{"compound": "AlB2-type CrB₂", "space_group": "P6/mmm", "system": "(0001) biaxial strain, ε∥ = +2%, ε⊥ = 0", "method": "PBEsol+DMFT", "theoretical band gap Eg [eV]": 0.00, "observed": "unstrained CrB2 (P6/mmm): band gap = 0 eV (a metal, no gap)"}
{"compound": "RbInBiH", "space_group": "R3m", "method": "r2SCAN meta-GGA", "isotropic shear modulus μ (Hill approximation) [GPa]": 11.96, "polycrystalline Young's modulus (Hill) [GPa]": 30.10, "c11 [GPa]": 46.60, "c12 [GPa]": 18.47, "c13 [GPa]": 7.99}
{"compound": "Ni₂S₃", "space_group": "R3̄", "method": "MACE-MPA-0 (machine-learned potential)", "bulk modulus K [GPa]": 82}
{"compound": "wurtzite CdSe", "method": "rev-vdW-DF2", "theoretical band gap Eg [eV]": 0.43, "observed": "band gap = 1.75 eV (wurtzite, 298 K)"}
{"compound": "CrTi₂NbN₄", "space_group": "R3m", "method": "RPA@PBEsol", "remark": "doubtful: it includes the strain energy of another functional's geometry", "formation enthalpy [eV/atom]": -1.24}
{"compound": "Eu₂BiSb₂", "space_group": "Immm", "system": "[010] axis strained uniaxially by -1%", "method": "DFT (PBEsol)", "first-shell Bi bond distance (max.) [Å]": 3.301, "average Poisson strain [%]": 0.228}
{"compound": "epsilon-Co", "space_group": "P4₁32", "system": "-3.6% biaxial strain parallel to (001)", "method": "HISS", "remark": "doubtful: the cells may be in different spin or electronic states, so their differences needn't come from the stated change", "N(E) within ~0.4 eV of EF [states/eV per atom]": 0.223, "spin polarisation near the Fermi level [%]": -26.35, "maximum local spin moment [Bohr magnetons]": 2.009, "observed": "unstrained Co (P63/mmc): ordered moment = 1.72 μB (for Co, 0 K, neutron diffraction)"}
{"compound": "Co₈Al", "space_group": "I4/mmm", "system": "ferromagnetic", "method": "mBEEF", "total magnetic moment per atom [μB per atom]": 1.44}
{"compound": "Nb2MoReSe8", "space_group": "P3m1", "method": "DFT-LDA", "theoretical band gap Eg [eV]": 0.00}
{"compound": "Ga2AlNAs2", "space_group": "P3m1", "method": "r2SCAN meta-GGA", "N(E) within ~0.4 eV of EF [states/eV per atom]": 0.077}
{"compound": "BaSrTi₂O₆", "space_group": "P4mm", "method": "PET-MAD-S 1.6 (machine-learned potential)", "volume per atom [Å³/atom]": 12.4}
{"compound": "LuSbO₄", "space_group": "P2₁/c", "system": "at the lattice parameters of LuBiO₄", "method": "HSE06 hybrid DFT", "mean nearest-neighbor separation [Å]": 2.030, "mean Sb-site bond distance (CN = 6) [Å]": 2.018}
{"compound": "VRh3", "space_group": "Pm-3m", "method": "TM", "N(E) within ~0.2 eV of EF [states/eV per atom]": 0.573, "mean Fermi velocity ⟨vF⟩ [10⁵ m/s]": 4.874}
{"compound": "Ti₂IrAl₃", "space_group": "Cmmm", "method": "MACE-MPA-0 (machine-learned potential)", "isotropic shear modulus μ (Hill approximation) [GPa]": 70.85, "polycrystalline Young's modulus (Hill) [GPa]": 184.1, "Poisson's ratio from the Hill-averaged bulk and shear moduli": 0.299, "polycrystalline longitudinal elastic wave velocity vl [km s⁻¹]": 6.089, "transverse elastic wave velocity in the polycrystal [km s⁻¹]": 3.258, "θD from elastic constants [K]": 436.4}
{"compound": "SiGa", "space_group": "I4̄m2", "method": "r2SCAN meta-GGA", "mass per unit volume [g/cm³]": 4.830, "mean nearest-neighbor separation [Å]": 2.582, "cell parameter a [Å]": 4.983, "lattice parameter c [Å]": 2.708, "mean Ga-site bond distance (CN = 6) [Å]": 2.624}
{"compound": "Heusler Co₂MnGa", "method": "SOGGA", "spin polarisation near the Fermi level [%]": 52.91, "maximum local spin moment [Bohr magnetons]": 2.698, "observed": "ordered moment = 3 μB (L21, for Mn)"}